Computed values

| crystal | case | theory | remark | Arrhenius activation energy for product desorption into the gas phase at 250 °C [eV] | log10 of the desorption rate constant of the gaseous product in s⁻¹ at 250 °C |
|---|---|---|---|---|---|
| methylated a-SiO2 slab modeling SiOCH, bearing 2.8 Si-CH3 groups and 1.4 OH groups per nm² | reaction O-H* + RuCpEt(CO)2 → O-RuEt(CO)2* + CpH (RuCpEt(CO)2 = dicarbonyl(cyclopentadienyl)(ethyl)ruthenium), 1.45 nm² supercell, gas pressure 10 Pa | transition-state theory on ωB97M-V//r2SCAN+rVV10 | not checked against measurements; one patch of a glass that a learned potential made; the slab may have a lower form | 1.00 | 7.9 |